Calculated properties

When gaseous MoBr3I is calculated with ωB97M-V//ωB97X-D3(BJ), the ground-state spin multiplicity (2S+1) is 3.
When gaseous RuOF3⁺ (cation of: trifluorooxoruthenium) is calculated with ωB97M-V//ωB97X-D3(BJ), the multiplicity of the electronic ground state is 3.
When gaseous Ru(OAc) (name: (acetato)ruthenium) is calculated with ωB97M-V//ωB97X-D3(BJ), the multiplicity of the electronic ground state is 4.
When gaseous Ir(Me-amd)3 (Me-amd: N,N'-dimethylacetamidinato) is calculated with ωB97M-V//PBE0-D3(BJ), the ground-state spin multiplicity (2S+1) is 1.
We ran ωB97M-V//PBE0-D3(BJ) on gaseous RuOF2 (remark: a ground state's spin is unsure) and found that its ground-state spin multiplicity (2S+1) is 1.
We ran ωB97M-V//PBE0-D3(BJ) on gaseous Ru(allyl)2 (remark: a ground state's spin is unsure) and found that its ground-state spin multiplicity (2S+1) is 1.
When gaseous W(N2)⁺ (cation of: (dinitrogen)tungsten) is calculated with ωB97M-V//ωB97X-D3(BJ), the multiplicity of the electronic ground state is 6.
When gaseous MoCl4(NCMe)2 (NCMe: acetonitrile) is calculated with ωB97M-V//PBE0-D3(BJ), the ground-state spin multiplicity (2S+1) is 3.
When gaseous Si(NMe2)(OMe) (name: (dimethylamido)(methoxo)silicon) is calculated with ωB97M-V//ωB97X-D3(BJ), the multiplicity of the electronic ground state is 1.
When gaseous RuF(CO)2 (name: dicarbonylfluororuthenium) is calculated with ωB97M-V//ωB97X-D3(BJ), the multiplicity of the electronic ground state is 2.
When gaseous Pd(O2CH)⁺ (cation of: (formato)palladium) is calculated with ωB97M-V//ωB97X-D3(BJ), the multiplicity of the electronic ground state is 1.
We ran ωB97M-V//ωB97X-D3(BJ) on gaseous Ru(Me-amd)(CO)2⁻ (anion of: dicarbonyl(N,N'-dimethylacetamidinato)ruthenium) and found that its multiplicity of the electronic ground state is 1.
We ran ωB97M-V//ωB97X-D3(BJ) on gaseous FeCpH⁺ (rearranged, cation of: (cyclopentadienyl)hydridoiron) and found that its multiplicity of the electronic ground state is 4.
We ran ωB97M-V//ωB97X-D3(BJ) on gaseous NbCl4⁻ (anion of: niobium tetrachloride) and found that its multiplicity of the electronic ground state is 3.
We ran ωB97M-V//ωB97X-D3(BJ) on gaseous FeBr2⁺ (cation of: iron dibromide) and found that its multiplicity of the electronic ground state is 6.
We ran ωB97M-V//ωB97X-D3(BJ) on gaseous MoOF2 and found that its ground-state spin multiplicity (2S+1) is 3.
When gaseous triaz⁺ (cation of: the neutral radical of the 1,3-diisopropyltriazenido ligand) is calculated with ωB97M-V//ωB97X-D3(BJ), the multiplicity of the electronic ground state is 1.
When gaseous CF⁻ (anion of: carbon monofluoride) is calculated with ωB97M-V//ωB97X-D3(BJ), the multiplicity of the electronic ground state is 3.
When gaseous HfEtCl⁻ (anion of: chloro(ethyl)hafnium) is calculated with ωB97M-V//ωB97X-D3(BJ), the multiplicity of the electronic ground state is 2.
We ran ωB97M-V//ωB97X-D3(BJ) on gaseous MoH3⁺ (rearranged, cation of: molybdenum trihydride) and found that its multiplicity of the electronic ground state is 5.
We ran ωB97M-V//ωB97X-D3(BJ) on gaseous AlMe(NHtBu)⁺ (cation of: (tert-butylamido)(methyl)aluminium) and found that its multiplicity of the electronic ground state is 1.
When gaseous Ir(cyclo[C(CHCH3)CHCHCHCH])(cod) (cod: 1,5-cyclooctadiene) is calculated with ωB97M-V//ωB97X-D3(BJ), the ground-state spin multiplicity (2S+1) is 2.
We ran ωB97M-V//ωB97X-D3(BJ) on gaseous WFCl4⁻ (anion of: tetrachlorofluorotungsten) and found that its multiplicity of the electronic ground state is 3.
When gaseous HfBr3 is calculated with ωB97M-V//PBE0-D3(BJ), the ground-state spin multiplicity (2S+1) is 2.